Computed values

| Compound | Space group | Case | Theory | Remark | Result |
|---|---|---|---|---|---|
| Cu | Fm-3m | Al-Mo pair (Al on Cu's site and Mo on Cu's site), 108-site supercell, 4.42 Å apart, on lattice sites 4.37 Å apart, sharing 2 host neighbours | r2SCAN | - | shortest Mo-Cu interatomic distance 2.57 Å; Mo off-site displacement 0.01 Å |
| CH<sub>3</sub>CHI on CH<sub>2</sub>CHCH<sub>2</sub>-precovered Ir(111) (2.9 CH<sub>2</sub>CHCH<sub>2</sub>/nm²) | - | 1.03 nm² cell | rev-vdW-DF2 | this method missed its lab check on clean surfaces | formation energy w.r.t. CH<sub>4</sub>(g) + HI(g) + H<sub>2</sub>(g) 0.80 eV |
| OH-terminated α-cristobalite SiO<sub>2</sub>(101) with 4.9 single Si-OH groups per nm² | - | band of the bend of NH bonded to Hf and N (mixed with the rock of CH3 bonded to N; the higher in wavenumber of 2 such; one mode per cell) at the reacting site after the step O-HfCl3* + Me2NNH2 → O-HfCl2(NHNMe2)* + HCl (earlier: HfCl4 binds at O-H and loses Cl as HCl), 1.6 nm² cell | rev-vdW-DF2 | such values missed their lab check in r2SCAN+rVV10; the product may have lower forms | vibrational frequency in the harmonic approximation 1252 cm^-1 |
| zinc-blende boron arsenide | - | Bi dopant on a B site, in its lowest form at each charge | HSE06 | not checked against measurements | ε(0/+1) − E<sub>v</sub> 1.05 eV; pressure coefficient of the (+1/0) transition level relative to the valence band maximum -4 meV/GPa; pressure derivative of the (+1/0) level depth below the conduction-band minimum -3 meV/GPa |
| cubic yttrium(III) oxide | - | Sc dopant on an Y site, charge +1, spin 1/2, on the Y site with 6 O at a mean 2.28 Å, about C1 symmetry, nucleus: O with 4 Y at 2.23 to 2.35 Å, 2.98 Å from the atom with the most spin | HSE06 | - | isotropic ¹⁷O hyperfine constant A<sub>iso</sub> -2.97 MHz; axial component of the ¹⁷O hyperfine tensor, (A∥ − A<sub>iso</sub>)/2 -4.84 MHz; eQV_zz/h at the ¹⁷O nucleus -0.97 MHz; η<sub>Q</sub> 0.69; ∫(ρ↑ − ρ↓) dV over the atom's Voronoi cell 0.026 electrons; local s-channel spin population (PAW-sphere projection) 0.001 electrons |
| thermal ALD of NiSi on Ni/Si-terminated NiSi(111) from Ni(tmeda)Cl2, then SiH2I2 | - | doses: 10 Pa for 2 s then 100 Pa for 10 s, with 5 s purges, tmeda: tetramethylethylenediamine | a mean-field microkinetic model on rev-vdW-DF2 (worse than guessing on published processes) | this model missed its lab check; growth from the precursor alone may be false; the model has no sink for the precursor's carbon, so any that stays limits growth; some by-products' volatility is assumed; no growth of NiSi, with solid NiI2 favoured; that may be false, as this functional puts deposition too far uphill | net growth per cycle (GPC) of Ni at 100 °C 0.00 atoms/nm²; net growth per cycle (GPC) of Si at 100 °C 0.00 atoms/nm² |
| hydroxylated hexagonal La2O3(0001), with 10.0 OH per nm² | - | band of the symmetric Si-C stretch of CH3 bonded to Si (one mode per cell) at the reacting site after the step O-H* + SiMe3(NMe2) → O-SiMe3* + HNMe2, 1.2 nm² cell | rev-vdW-DF2 | one of several forms of this termination; the product may have lower forms | mean internuclear distance r of the bonds taking part in the stretch 1.890 Å |
| amorphous InGaZnO<sub>4</sub> surface at a coverage of 6.9 OH per nm² | - | Co atom (in a molecule with no bond to the surface; bonded to 7 C) of intact adsorbed CoCp(CO)2, coverage 0.86 per nm² | PBEsol ΔSCF on r²SCAN+rVV10 geometries | its lab check passed, but had no case like this; one small patch, and a learned potential made the glass; the surface is metastable, as it has a lower form; its calibration, in a metal, may not carry over; less sure for a transition metal in a compound | E<sub>B</sub>(Co 2p3/2) (adsorbate-free surface E<sub>vac</sub> = 0, calibrated to one experimental line) 786.05 eV |
| [Pt(SO<sub>4</sub>)<sub>2</sub>(H<sub>2</sub>O)<sub>2</sub>]²⁻ anion in water | - | square planar, singlet, ligand bound by 2 sulfuryl O; ligand, in any protonation state: sulfate | ωB97M-V/SMD//B3LYP-D4 with no outer waters | - | partial charge on Pt from IAO population analysis 0.89 e; average IAO charge per SO<sub>4</sub> ligand -1.57 e; average net charge per water ligand from IAO population analysis 0.13 e; max q<sub>IAO</sub>(H) 0.439 e |
| otherwise uncovered (001) face of silicon in its 2×1 reconstruction | - | band of the Si-Br stretch of Br bonded to Si (mixed with the motion of the slab's own bonds; one mode per cell) at the reacting site before the step Br* + H* → HBr(g) (at the two atoms of one dimer (Si-Br and Si-H)), 2.4 nm² cell | r²SCAN+rVV10 | - | vibrational frequency in the harmonic approximation 435 cm^-1 |
| monoclinic zirconium oxide | P2<sub>1</sub>/c, #14 | Ta dopant on a Zr site adjacent to a Hf dopant on a Zr site, charge 0, spin 1/2, about C1 symmetry, nucleus: Zr with 7 O at 2.05 to 2.29 Å, 3.44 Å from the atom with the most spin | HSE06 | hardly checked against measurements for such a metal; the isotropic part lacks core polarization | ⁹¹Zr anisotropic hyperfine coupling constant b (A∥ = a + 2b) 0.66 MHz |
| gaseous TiCl2(OH) | - | name: dichloro(hydroxo)titanium | binary-encounter-Bethe (BEB) theory on Hartree-Fock orbitals with an ωB97M-V threshold | not checked against measurements | ⟨σ<sub>ion</sub> v⟩ for Maxwellian electrons at kT_e = 2 eV 1.9e-16 m³/s; ⟨σ<sub>ion</sub> v⟩ for Maxwellian electrons at kT_e = 3 eV 1.8e-15 m³/s; ⟨σ<sub>ion</sub> v⟩ for Maxwellian electrons at kT_e = 5 eV 1.3e-14 m³/s; ⟨σ<sub>ion</sub> v⟩ for Maxwellian electrons at kT_e = 10 eV 7.4e-14 m³/s |
| gallium(III) nitride | - | Mn dopant on a Ga site, charge +1, spin 3/2, about Cs symmetry, nucleus: Ga with 4 N at 1.93 to 2.00 Å, 3.21 Å from the atom with the most spin, mean of 2 alike | PBEsol on HSE06 geometries | - | e²qQ/h for ⁶⁹Ga 15.1 MHz; ∫(ρ↑ − ρ↓) dV over the atom's Voronoi cell 0.014 electrons |
| a-InGaZnO (In:Ga:Zn = 3:1:1) | - | O atom (neighbours In at 2.08 Å (which has 4 O), In at 2.26 Å (4 O), In at 2.26 Å (6 O); 2.29 Å from the defect) at an O vacancy (charge 0; the missing O was bonded to 4 In; nearest metals In at 1.8 Å, In at 1.9 Å, In at 2.3 Å, In at 2.8 Å and Zn at 3.8 Å), 1 eV broadening, energy scale calibrated to ZnO's measured peak | r²SCAN with a full core hole | not checked against measurements; a learned potential made the glass; the structure isn't a minimum in HSE06; includes a lasting rearrangement of the glass | O K-edge XANES peak height (absolute cross section, peak 1 of 4) 0.59 Mb; peak absorption cross section at the oxygen K edge (2nd peak out of 4) 0.78 Mb; O K-edge XANES intensity at the top of peak 3 of 4 (as a cross section) 0.60 Mb; maximum cross-section of the 4th of 4 peaks in the O K-edge absorption spectrum 0.66 Mb |
| Ru substituting for Al at the coincidence interface of RhAl(110) with O-terminated α-quartz SiO2(0001) | - | substituting on the most compressed Al site, one solute atom per 1.25 nm², matched at 10:6 surface cells, rotated by 0°, SiO2 strained by 0.9% and -1.1% | r2SCAN | not checked against measurements; an idealized interface, with no sites tried inside the SiO2; the partner has distorted | energy change on moving the solute from a substitutional site in bulk RhAl to the segregation site 1.97 eV |
| one S atom on free-standing graphene with a divacancy | - | - | r²SCAN+rVV10 | barely checked against measurements | lowest-energy-site energy relative to adsorption on the pristine layer -5.54 eV |
| a-In-Ga-O (cation ratio In:Ga = 1:2) | - | O atom (bonded to 2 In and 1 Ga; 3.75 Å from the defect) at interstitial H (charge -1; as H on metal; nearest metals In at 1.8 Å, In at 1.9 Å, Ga at 2.6 Å, Ga at 3.0 Å and Ga at 3.1 Å) | HSE06 on r²SCAN geometries | such values missed their lab check; a learned potential made the glass; usually not the lowest form at this charge; includes a lasting rearrangement of the glass | ¹⁷O quadrupolar coupling constant C_Q 5.50 MHz |
| short-circuited Ru(0001)/HfO<sub>2</sub>(111)/Ru(0001) capacitor with a polar Pca2_1 film | - | 6 cation planes thick, hcp Ru strained to fit the film, abrupt single-domain model, polarization counted from cubic fluorite, with 1/2 O removed and 1/2 F added for each outermost cation at its top interface, polarized toward the top interface | RPBE on r²SCAN+rVV10 geometries | not checked against measurements | n-type Schottky barrier shift at the top interface with respect to the stoichiometric case -0.11 eV |
| InAlP<sub>2</sub> (P-4m2) with 3.12% S substitution for P (6.8×10²⁰ cm⁻³) | - | ordered alloy, periodic array of neutral dopants, at the undoped r2SCAN lattice, no spin-orbit coupling | TASK on r²SCAN geometries | not checked against measurements | rms electron–impurity matrix element times supercell volume at momentum transfer 1.11 Å⁻¹, 0.14 eV from the band edge 71 eV Å³ |
| (V_As + 2F) defect near the Al<sub>2</sub>O<sub>3</sub>/In<sub>0.5</sub>Ga<sub>0.5</sub>As(001) interface with cation termination of the In<sub>0.5</sub>Ga<sub>0.5</sub>As | - | 2.0 Å into the In0.5Ga0.5As from interface 1, the upper cation-terminated (001) face of In0.5Ga0.5As against Al2O3 | TASK | one site in one model; a metastable level in HSE06; the same calculation in HSE06 missed its lab check | (0/-1) charge transition level above the VBM of In<sub>0.5</sub>Ga<sub>0.5</sub>As 0.14 eV |
| rupture of the Si–N linkage upon H<sub>2</sub>F<sub>3</sub>⁻ attack on Si(NH<sub>2</sub>)(OH)<sub>2</sub>–NHSiH<sub>3</sub> (a molecular model of silicon nitride) in aqueous media | - | 3 further explicit waters, etchant at 1 mol/L, associative path | ωB97M-V/SMD//B3LYP-D4 | this method missed its lab check | electronic energy change on forming the reactant complex from the isolated reactants -74.9 kJ/mol; ΔE<sub>elec</sub> of TS1 (Si-F formation) vs. separated reactants -68.7 kJ/mol; ΔE<sub>elec</sub> of the first intermediate (adduct) vs. separated reactants -131.7 kJ/mol; ΔE(TS2, H transfer) relative to separated reactants -87.6 kJ/mol; E<sub>elec</sub> rel. to isolated reactants (2nd intermediate, adduct) -129.1 kJ/mol; electronic energy of the third transition state (Si–N bond breaking) with respect to the separated reactants -92.9 kJ/mol |
| RhCl3 adsorbed on Cl-precovered Rh(111) with 6.0 Cl atoms per nm² | - | 1.01 nm² cell | r²SCAN+rVV10//rev-vdW-DF2 | the same calculation in rev-vdW-DF2 missed its lab check on clean surfaces; an adsorbed state may be short-lived; the slab's lower magnetic state isn't used | adsorption energy E<sub>ads</sub> (negative = bound) -3.09 eV |
| (010) surface of fluorinated β-Ga<sub>2</sub>O<sub>3</sub>, 11.6 F atoms/nm² | - | ligand transfer F* + SiH2Cl2 → Cl* + SiH2FCl, which hands Cl to a top Ga atom (originally bonded to 3 F and 2 O), 1.37 nm² cell | RPBE//r²SCAN+rVV10 | not checked against measurements; the surface is metastable, as it has a lower form | ΔE of the deepest bound state found vs. the separated reactants -0.53 eV |
| surface-hydroxylated m-HfO<sub>2</sub>(-111) (2.3 OH_t and 2.3 OH_br per nm²) | - | C atom (bonded to 2 H, N and C; one of 2 alike) of intact adsorbed SiH3(NEt2), coverage 0.76 per nm² | PBEsol ΔSCF on r²SCAN+rVV10 geometries | not checked against measurements | core-level C 1s binding-energy shift (relative to C bonded to 2 H, N and C in gaseous SiH3(NEt2)) -1.61 eV |
| HZO | Pc, #7 | Sr dopant on a Hf site adjacent to a Sc dopant on a Hf site, polar orthorhombic phase, Hf and Zr in alternate (001) planes, charge 0, spin 1/2, about C1 symmetry, nucleus: Zr with 7 O at 2.01 to 2.29 Å, 4.04 Å from the atom with the most spin | r²SCAN on HSE06 geometries | a lower, rearranged state exists | quadrupolar coupling constant of ⁹¹Zr 24.0 MHz; ∫(ρ↑ − ρ↓) dV over the atom's Voronoi cell 0.009 electrons |
| H adatom on Ru(10-15) already carrying 17.7 Si atoms/nm² | - | 1.35 nm² cell | r²SCAN+rVV10//rev-vdW-DF2 | the same calculation in rev-vdW-DF2 missed its lab check on clean surfaces; the surface itself rearranges; the layer rearranges into a lower form than its reference; the layer is metastable | formation energy relative to H<sub>2</sub>(g) -0.77 eV; ΔE<sub>ads</sub> relative to the clean surface (positive = weaker adsorption) -0.02 eV |
| rhombohedral lanthanum aluminum oxide | - | N dopant on an O site adjacent to a Ca dopant on a La site, in its lowest form at each charge | DD-r²SCAN | rough, as the host's stress is far from linear; depends on the cell's size; its two charges lie on unlike sites or axes; not checked against measurements | pressure coefficient of the (+4/+3) transition level relative to the valence band maximum -18 meV/GPa; pressure derivative of the (+4/+3) level depth below the conduction-band minimum 9 meV/GPa |
| a Si vacancy with added 3 H near the interface of nitrided SiO2 on 4H-SiC(11-20) | - | 2.2 Å into the 4H-SiC from interface 1 | HSE06 | one site in one model; the defect moves or rebonds away from this site; not checked against measurements | binding energy (positive if bound) relative to 3 separate atoms of interstitial H 6.8 Å into the 4H-SiC (Fermi level at the VBM of 4H-SiC) 4.48 eV |
| single In atom adsorbed on Pd(100) | - | - | PBEsol | the same calculation in r2SCAN+rVV10 missed its lab check on metal adatoms | ΔE<sub>ads</sub> from the free atom (negative = exothermic) -4.447 eV |
| a-InGaZnO (In:Ga:Zn = 10:1:1) | - | O atom (bonded to 3 In and 1 Ga at 1.99 to 2.48 Å), defect-free, quenched sample 6 | LAK on r²SCAN geometries | such values missed their lab check; a learned potential made the glass; the sign means little, as η is near 1 | ¹⁷O quadrupolar coupling constant C_Q 2.89 MHz |
| zinc blende Al0.67Sc0.33N with C on 4.17% of the anion sites and O on 4.17% of the anion sites | - | stress-free, one quasi-random Al32Sc16C2N44O2 cell | PBEsol | not checked against measurements | cell length a 4.540 Å |
| polar o-Hf<sub>0.5</sub>Zr<sub>0.5</sub>O<sub>2</sub> co-doped with cation-site Al (6.25%) and anion-site F (3.12%) | - | stress-free, one quasi-random Hf15Zr15Al2O62F2 cell | PBEsol | not checked against measurements | cell length a 5.252 Å; b-axis length 5.012 Å; lattice constant c 5.051 Å |